Calculated properties

Calculations on LaSc3Zn4 (No. 123) with rev-vdW-DF2 yield an electronic DOS in a window of about ±0.4 eV centered on the Fermi energy of 0.949 states/eV per atom.

Calculations on HfNi15Mn16 (Fm-3m) with r2SCAN yield an electronic DOS in a window of about ±0.4 eV centered on the Fermi energy of 0.477 states/eV per atom, a degree of spin polarisation around E_F of -30.31 % and a highest spin magnetic moment among all atomic sites of 3.840 Bohr magnetons.